compound	case	functional	remark	shortest Hf–O bond length [angstrom]	length of the longest hafnium–oxygen bond [angstrom]	hafnium–nitrogen bond distance to the adsorbate [angstrom]
amorphous HfO2 with 6.7 OH groups/nm²	surface Hf atom (bonded to 6 O, and to N of the adsorbate; 3.2 Å below the adsorbate-free surface's top heavy atom) beside intact adsorbed HNEtMe, adsorbed at an areal density of 0.84/nm²	r2SCAN+rVV10	one small patch, and a learned potential made the glass	2.02	2.27	2.46